First-principles data

Al$_{5}$NPSb$_{3}$ (space group Cm, No. 8); SCAN; computed VBM–CBM gap: 0.0 eV
trirutile WV$_{2}$O$_{6}$, +1.5% uniaxial strain along [100], other dimensions held; HSE06 (remark: doubtful); computed VBM–CBM gap: 1.4 eV
gallium sesquiselenide (Ga$_{2}$Se$_{3}$) (space group P6$_{1}$, No. 169), +1% biaxial strain in the (10-10) plane; LDA; computed VBM–CBM gap: 0.8 eV; vs lab value: unstrained Ga2Se3 (phase not stated): band gap 1.9 eV
Ca4Sn3O10 (space group I4/mmm); HSE06; computed VBM–CBM gap: 3.9 eV
Co$_{2}$Ag$_{3}$Al$_{3}$ (space group P4/mmm, No. 123), at 2.5 GPa; r2SCAN+rVV10; computed VBM–CBM gap: 0.0 eV
Ni$_{2}$PdSn$_{2}$ (space group P3m1, No. 156), +1% biaxial strain in the (0001) plane; PBEsol; computed VBM–CBM gap: 0.0 eV
In$_{3}$Al$_{2}$Sb$_{5}$ (space group C2/m, No. 12); PBEsol; computed VBM–CBM gap: 0.0 eV
CaYLi$_{2}$Ga$_{2}$ (space group P$\bar{3}$m1, No. 164); r2SCAN; computed VBM–CBM gap: 0.0 eV
Rb$_{3}$CoH$_{6}$ (space group Fm$\bar{3}$m, No. 225); B1WC; computed VBM–CBM gap: 3.9 eV
MnCo$_{2}$Ni (space group I$\bar{4}$m2, No. 119); HSE06; computed VBM–CBM gap: 0.0 eV
Sc$_{4}$TiSe$_{3}$ (space group Cmmm, No. 65); HSE06 (remark: not the ground state); computed VBM–CBM gap: 0.0 eV
HfAl$_{3}$C$_{3}$Si (space group R3m, No. 160); r2SCAN; computed VBM–CBM gap: 0.0 eV